DFT results

When Ba2Si5N8 (Pmn21) is measured, the optical gap is 4.0 eV (reflection spectrum). orthorhombic Ba2Si5N8 (space group Pmn21, orthorhombic) (start: r²SCAN) was studied in G0W0@r2SCAN, where its min. E_g^dir (G0W0, r2SCAN start) equals 4.69 eV and its r2SCAN-based G0W0 direct–fundamental gap difference equals 0.00 eV.